DFT results

1. In2PAs [P-6m2], (11-20) surface, 3.9 Å film: DFT-HSE06 theoretical band gap 0.00 eV
2. U<sub>2</sub>SbAsSe<sub>2</sub> [P2<sub>1</sub>/m], (010) surface, 4.0 Å slab: DFT (LDA) work function 4.58 eV
3. MgCd<sub>7</sub>Te<sub>8</sub> [I-42m], vanadium-for-Cd substitution (site 3 of 3), 1 out of 14: DFT-HSE06 theoretical widest gap near the Fermi level 1.295 eV, theoretical gap between filled and empty levels 1.295 eV, net spin moment of the cell 3 μB, largest spin moment on one atom 2.711 μB
4. Sc<sub>2</sub>Zr<sub>6</sub>SO [Fm-3m]: DFT-r2SCAN formation energy -0.97 eV/atom
5. LaCuCdAs<sub>2</sub> [P3m1], neutral As vacancy (4-fold site), vs. pure elements, 45 atoms/cell: DFT-HSE06 (remark: doubtful: it includes the strain energy of another functional's geometry) formation energy 3.01 eV
6. Y3Cu2Zn4 [C2/m], (110) surface, 7.9 Å film: MACE-MPA-0 (machine-learned potential) surface energy 1.06 J/m2
7. MoNiCu<sub>2</sub> [P4mm], (110) surface, 3.7 Å slab: MS-PBEl (remark: doubtful: it includes the strain energy of another functional's geometry) surface energy 2.11 J/m2
8. TaW5Mo3 [P-1], neutral W-on-Mo antisite (site 4 of 4), 36-atom cell, from the pure elements: PET-OMAD-S (machine-learned potential) formation energy 0.03 eV
9. SrCaAg<sub>2</sub> [P4/mmm], (110) surface, 5.3 Å slab: DFT-PBEsol surface energy 0.58 J/m2
10. WPd<sub>7</sub> [I4/mmm], Au-for-Pd substitution (next to 8 Pd and 4 W), 1 out of 28: TM (remark: doubtful: it includes the strain energy of another functional's geometry) substitution energy 0.69 eV
11. RuI<sub>3</sub> (ruthenium triiodide) [P6<sub>3</sub>/mcm], Mn-for-Ru substitution, 1 out of 6: r2SCAN+rVV10 (remark: doubtful: the cells may be in different spin or electronic states, so their differences needn't come from the stated change) density of states within about 0.4 eV of the Fermi level 0.632 states/eV per atom
12. CrVO4-type thallic phosphate, Sn-for-Tl substitution, 1 out of 6: SevenNet-l3i5 (machine-learned potential) substitution energy -2.69 eV
13. Mg<sub>2</sub>ZnN<sub>2</sub> [C2/m], (100) surface, 13.9 Å slab: r2SCAN+D3(BJ)-ATM theoretical smallest direct gap 0.958 eV
14. YGe [I41/amd], (001) surface, 10.6 Å film: DFT-r2SCAN mean distance to the nearest neighbour 2.905 Å, distance between the film's outermost nuclei 8.220 Å, shortest distance between two atoms 2.864 Å
15. BaSr4Ca8 [C2/m], (110) surface, 15.5 Å film: HSE12 theoretical band gap 0.00 eV
16. monazite-type lanthanum orthoarsenate, neutral O vacancy (site 4 of 4), 24 atoms/cell: r2SCAN+D3(BJ)-ATM theoretical widest gap near the Fermi level 4.224 eV, theoretical gap between filled and empty levels 4.224 eV
17. VGaO<sub>3</sub> [Cmcm], (110) surface, 9.0 Å slab: DFT-HSE06 (remark: not the ground state; doubtful: the cell's symmetry or starting geometry may have kept it from a lower structure) ionization energy 6.19 eV
18. MgZn6O7 [Imm2], neutral O vacancy (site 2 of 4), 28-atom cell, from the pure elements: DFT-HSE06 (remark: doubtful: it includes the strain energy of another functional's geometry) formation energy 4.45 eV
19. Zr<sub>2</sub>ZnAl [I4/mmm], Ga-for-Al substitution, 1 out of 8: DFT-r2SCAN density of states within about 0.4 eV of the Fermi level 0.686 states/eV per atom
20. Ti<sub>2</sub>Ni<sub>3</sub> [Cmcm]: BEEF-vdW density of states within about 0.2 eV of the Fermi level 0.759 states/eV per atom
21. ZnV<sub>2</sub>O<sub>6</sub> (zinc metavanadate) [Amm2], neutral Zn-on-vanadium antisite (7-fold site), 36 atoms/cell: DFT (LDA) (remark: doubtful) net spin moment of the cell 0.000 μB, largest spin moment on one atom 0.000 μB
22. La<sub>2</sub>Pd<sub>4</sub>AuAl<sub>3</sub> [P-4m2], neutral Au-on-Al antisite (5-fold site), vs. pure elements, 40 atoms/cell: DFT-r2SCAN formation energy 0.18 eV
23. Cs<sub>2</sub>Tl<sub>3</sub>I<sub>2</sub>Br<sub>3</sub> [C2/m]: PET-MAD-S 1.6+D3(BJ) (machine-learned potential) volume 43.2 Å³/atom
24. Hf<sub>3</sub>Ti<sub>2</sub>S<sub>10</sub>, Cl-for-S substitution (site 3 of 5) in a sheet, 1 out of 20: vdW-DF work function 5.49 eV